{"formula": "bare W(110)", "case": "surface W atom (bonded to 10 W, and to 2 Cl of the adsorbate; 0.1 Å above the adsorbate-free surface's top heavy atom) beside reacted SnCl4 (split into Sn (on W) and 4 × Cl (on W)), coverage 0.88 per nm²", "xc": "PBEsol ΔSCF on r2SCAN+rVV10 geometries", "remark": "its lab check passed, but had no case like this; other products may be lower", "binding energy of the W 4f7/2 photoemission line (zero at the Fermi level, calibrated using one measured line) [eV]": 31.46, "XPS chemical shift of W 4f7/2 from the substrate component [eV]": 0.07}
{"formula": "amorphous Al2O3 on amorphous InGaZn4O7", "case": "added W atom (bonded to 6 O at 1.77 to 2.12 Å; 2.7 Å into the amorphous InGaZn4O7 from the interface) at W on Zn's site with added H (charge +5; 1.9 Å into the amorphous InGaZn4O7 from the interface) in a stack", "xc": "HSE06 ΔSCF", "remark": "atoms' shifts narrowly missed their lab check; one small model of the interface; includes a wider rearrangement of the stack; an unsure alignment", "W 4f7/2 peak position (binding energy, amorphous InGaZn4O7 VBM at zero, calibrated to one experimental peak) [eV]": 33.86}